Computed values

alpha-Al2O3 (R-3c), Re on Al's site, in the growth that favours it most, with chemical potentials relative to the elements of 0 eV for Re and -4.57 eV for Al by r²SCAN with HSE06 band edges (remark: not checked against measurements) → defect formation energy of the +2 charge state for E$_{F}$ at the valence band edge -3.43 eV, defect formation energy of the +1 charge state for E$_{F}$ at the valence band edge -1.36 eV, defect formation energy of the 0 charge state for E$_{F}$ at the valence band edge 3.45 eV, defect formation energy of the -1 charge state for E$_{F}$ at the valence band edge 9.55 eV, defect formation energy of the -2 charge state for E$_{F}$ at the valence band edge 16.74 eV, formation energy ΔE$_{f}$ with the Fermi level at the center of the bandgap 2.70 eV
wurtzite GaN, rhenium replacing gallium, dopant-favourable growth limit, (Δμ_Re, Δμ_Ga) = (0, -0.27) eV with respect to the elements by r²SCAN with HSE06 band edges (remark: an unsure finite-size correction; not checked against measurements) → defect formation energy of the +4 charge state for E$_{F}$ at the valence band edge -0.88 eV, defect formation energy of the +3 charge state for E$_{F}$ at the valence band edge -0.66 eV